Simulation summary

With HSE06, we obtain for a (101)-oriented surface of AlAg<sub>2</sub>BSe<sub>4</sub> (space group I-4) (Ag termination above Se, from the bulk band edges) an electron affinity of 3.48 eV. Calculations on C<sub>O</sub>–Ge<sub>Zr</sub> in m-zirconia with HSE06 (remark: some electrons of C_O–Ge_Zr(-4) may be the host's own) yield an E<sub>b</sub> for Fermi level at the conduction band minimum (positive = bound) of -0.82 eV. Calculations on a Ta<sub>Hf</sub> center in hafnium disulfide (HfS<sub>2</sub>) (space group P6<sub>3</sub>/mmc) (at the chemical potential limit most favorable to the defect) with r2SCAN+rVV10 with HSE06 band edges (remark: further charges may be stable) yield a formation energy for E<sub>F</sub> in the middle of the band gap of 0.30 eV. Calculations on a (110)-oriented surface of In<sub>3</sub>Gd (space group Pm-3m) (a half-occupied layer of In termination above GdIn) with r²SCAN yield a work function Φ of 3.94 eV. With r²SCAN, we obtain for a random solid solution of MgBi<sub>1.786</sub>Ta<sub>0.214</sub>O<sub>6</sub> (space group P4<sub>2</sub>/mnm) an E<sub>f</sub> of -1.57 eV atom⁻¹. With r2SCAN with HSE06 band edges, we obtain for a Vac<sub>Ag</sub> center in V<sub>2</sub>MgAg<sub>2</sub>BaO<sub>8</sub> (space group P-3) (chemical potential limit: equilibrium with host decomposition phases) (remark: further charges may be stable) a formation energy (charge +1, Fermi level at VBM) of 2.17 eV, a formation energy (charge 0, Fermi level at VBM) of 1.21 eV and a formation energy (charge -1, Fermi level at VBM) of 2.14 eV. With r²SCAN, we obtain for Cu as a dilute alloying solute in MAX-phase chromium aluminum carbide (remark: it replaces Al; with a chemical potential of -0.51 eV for the replaced atom) an enthalpy of solution from the pure element of 0.53 eV. Calculations on La2W3O12 (space group C2/c) with r²SCAN yield an E<sub>f</sub> of -2.87 eV atom⁻¹. Experimentally, it has a formation enthalpy of -4540 kJ/mol. Calculations on a (1-11)-oriented surface of Zr<sub>3</sub>As<sub>4</sub>O<sub>20</sub> (space group P-1) (O termination above 2 O (out of 3 O), O (out of 3 O) and As) with r²SCAN yield a calculated forbidden gap width at the crystal surface of 0.88 eV. With r2SCAN with HSE06 band edges, we obtain for a Sn<sub>Ga</sub> center in potassium gallium hydride (KGaH<sub>4</sub>) (space group Pnma) (remark: further charges may be stable) a (+/-) thermodynamic transition level above the valence band edge of 4.00 eV and a (+/-) thermodynamic transition level below the conduction band edge of 2.24 eV. Calculations on Ni<sub>2</sub>Tl<sub>3</sub>F<sub>7</sub> (space group Cmmm) with r2SCAN+U+rVV10 yield an ionisation energy of the monolayer of 5.94 eV, an electron affinity (EA) of a single layer of 2.03 eV, a single-layer thickness (outermost atoms, center to center) of 8.27 Å, a basal spacing of the crystal of 11.00 Å and a shortest interlayer contact of 3.46 Å. With r2SCAN with HSE06 band edges, we obtain for an Ir<sub>Y</sub> center in IrY<sub>3</sub>O<sub>6</sub> (space group R-3) (at the chemical potential limit most favorable to the defect) a formation energy for E<sub>F</sub> in the middle of the band gap of 1.88 eV. With r2SCAN with HSE06 band edges, we obtain for O vacancy in Cu2WO4 (space group P-1) (site 2i at 0.49 0.45 0.66) (remark: further charges may be stable) an unpaired-spin count for q = +1 of 1 and an unpaired-spin count for q = 0 of 0.00. Calculations on a (11-1)-oriented surface of GaAgTeSe (space group Cc) (Ag termination above Se, from the bulk band edges) with r2SCAN+rVV10 yield an ionisation energy of 5.36 eV. Calculations on a (010)-oriented surface of Ti<sub>3</sub>SiC (space group Cmcm) (a half-occupied layer of Si termination above 2 Ti) with r²SCAN yield a work function Φ of 4.73 eV. With r²SCAN, we obtain for a (010)-oriented surface of Pd<sub>2</sub>Sr<sub>2</sub>Ge (space group Fdd2) (Ge termination above Sr) a work function Φ of 3.09 eV.